Simulation summary

## PbNbS2 (No. 194)
AM05 results
formation enthalpy: -1.0 eV per atom

## Al7SrBaGe (No. 99)
rSCAN results
remark: doubtful: it includes the strain energy of another functional's geometry
formation enthalpy: -0.3 eV per atom

## GaAlS3 (Cm)
SCAN results
remark: doubtful: it includes the strain energy of another functional's geometry
formation enthalpy: -1.0 eV per atom

## Bi2S2Se (No. 164)
PET-OMat-S+D3(BJ) (machine-learned potential) results
formation enthalpy: 0.0 eV per atom